Computed values

Cu2C3S3 (space group P-1), Ru_{Cu} defect (site 1 of 3), site fraction 1/8 / DFT (PBEsol) / D(E) averaged from about 0.4 eV below to about 0.4 eV above EF 0.278 states/eV per atom / spin polarization around the Fermi energy -4.33 % / net spin magnetization integrated over the cell 0.704 Bohr magnetons / maximum site-projected spin moment 0.420 Bohr magnetons
InTl2N3O6 (space group C2) / MACE-MPA-0 (machine-learned potential) / Γ-point frequency of the computational cell's topmost phonon branch 1282 1/cm
ThNa2P2 (10-11) (space group P-3m1), 10.1 Å thick / r2SCAN-L / EA 1.95 eV
TlHgCl (100) (space group P4/nmm), 8.7 Å thick / hybrid DFT (HSE06) / computed lowest direct band-gap energy E_dir 2.522 eV
Pd2NpGe2 (space group I4/mmm) / DFT (PBEsol) / formation energy per atom -0.39 eV per atom
YScAuAg, (110) film, about 10 Å thick, with Cu for the outermost Ag / DFT (LDA) / work function Φ 2.89 eV
antifluorite IrK2Br6 (111), 17.6 Å thick / DFT (r2SCAN) / D(E) averaged from about 0.2 eV below to about 0.2 eV above EF 0.965 states/eV per atom
ZnHg2STe2 (100) (space group I-4m2), 4.3 Å thick / DFT (PBEsol) / surface energy 0.19 J/m2
ordered Rb0.5Na0.5HgBr3 (11-20) (space group R-3), 14.2 Å thick / DFT (PBEsol) (remark: doubtful: the cells may differ in a second way, such as a distortion that only some of them made, so their differences needn't come from the stated change) / computed bandgap 2.40 eV
breyite (CaSiO3) (space group P-1) / LAK (remark: doubtful: it includes the strain energy of another functional's geometry) / formation energy per atom -3.30 eV per atom; vs expt.: formation enthalpy -1630 kJ/mol, or -3.379 eV/atom (wollastonite, 298 K, derived from reaction equilibria, phase equilibrium experiments)
Nb3NaO8 (space group Ibam), W_{Nb} defect (8-fold site), site fraction 1/6 / DFT (PBEsol) (remark: doubtful: the moment doesn't fit the electron count, so bands are partly filled on this k-mesh) / net spin magnetization integrated over the cell 0.780 Bohr magnetons / maximum site-projected spin moment 0.263 Bohr magnetons
Sc2YN3 (space group P4/nmm) / DFT (LDA) (remark: doubtful: it includes the strain energy of another functional's geometry) / formation energy per atom -2.42 eV per atom
Al3PdMg3Ge2 (10-10) (space group P-62m), 5.8 Å thick / WC / D(E) averaged from about 0.2 eV below to about 0.2 eV above EF 0.384 states/eV per atom
Co5Mo2Cr (space group Cmmm) / SCAN+rVV10 (remark: doubtful: it includes the strain energy of another functional's geometry) / formation energy per atom 0.14 eV per atom
cubic TiSrO3, Mn_{Ti} defect, site fraction 1/8 / DFT (PBEsol) / computed largest Eg near the Fermi energy 1.467 eV / computed ε(lowest unoccupied) − ε(highest occupied) 1.467 eV; vs expt.: undoped TiSrO3 (cubic perovskite, Pm-3m): band gap 3.2 eV
Ag4YLa5 (101) (space group P4/mmm), 11.0 Å thick / HISS / D(E) averaged from about 0.2 eV below to about 0.2 eV above EF 0.773 states/eV per atom
ordered WS1.5Te0.5 (space group P2/m), atomically thin sheet, N = 2 layers / HSE06+D3 / mean NN distance 2.440 Å / z_max − z_min of the atomic positions 10.07 Å / average spacing between adjacent layers 6.829 Å
ordered Ta0.5Nb2.5VC2 (space group Pm), neutral Ta_{Nb} defect (site 1 of 5), 24-atom supercell, elemental reference states / DFT (PBEsol) / ΔEf -0.18 eV
Au2GdSi2 (space group I4/mmm) / HSE12s / computed bandgap 0.00 eV
Pt2YbB (space group P6_222) / PET-OMat-S (machine-learned potential) / formation energy per atom -0.99 eV per atom
Au3Rh2Y3 (10-10) (space group P-62m), 6.2 Å thick / MACE-MPA-0 (machine-learned potential) / surface energy 1.31 J/m2
Al2Ta3 (100) (space group P4/mbm), 17.3 Å thick / hybrid DFT (HSE06) / D(E) averaged from about 0.2 eV below to about 0.2 eV above EF 0.359 states/eV per atom
NbHf2C3 (space group P-3m1), neutral V_{Hf} defect, 24-atom supercell / DFT (r2SCAN) / average displacement of first-nearest-neighbor atoms away from the defect site 0.081 Å / maximum atomic displacement in the host lattice 0.088 Å
PdSe2 (space group Pa-3), Al substituting for Pd, 1 in 8 / DFT (PBEsol) / energy of substitution -0.41 eV